Simulation summary

substitutional N at the O site in amorphous InGaZnO4 quenched at 3 K/ps, O site, d(In–O) = 2.06, 2.09, 2.10 Å in the defect-free cell by r²SCAN (remark: a learned potential made the glass; not checked against measurements, and a related check on crystals missed; one site in one model) => reaction energy Er for occupying the vacant O site from ½N2 (charge state going from 0 to -1, electron chemical potential at the CBM, negative if downhill) 0.90 eV, reaction energy Er for occupying the vacant O site from ½N2 (charge state going from +2 to -1, electron chemical potential at the CBM, negative if downhill) 0.58 eV
F on O's site in amorphous Ga-Zn oxide (Ga:Zn = 1:1), at an O site originally bonded to Ga at 1.92 Å, Ga at 1.96 Å, Zn at 2.00 Å, Zn at 2.21 Å by HISS (remark: a learned potential made the glass; not checked against measurements; one site in one model) => reaction energy Er for occupying the vacant O site from ½F2 (charge state going from 0 to +1, electron chemical potential at the CBM, negative if downhill) -4.58 eV, reaction energy Er for occupying the vacant O site from ½F2 (charge state going from +2 to +1, electron chemical potential at the CBM, negative if downhill) -6.12 eV
O-site F in amorphous In-Zn mixed oxide ([In]:[Zn] = 2:1), averaged over 3 sites where the replaced O was coordinated by 3 In and 1 Zn by HSE (remark: a learned potential made the glass; not checked against measurements) => reaction energy Er for occupying the vacant O site from ½F2 (charge state going from +2 to +1, electron chemical potential at the CBM, negative if downhill) -3.57 eV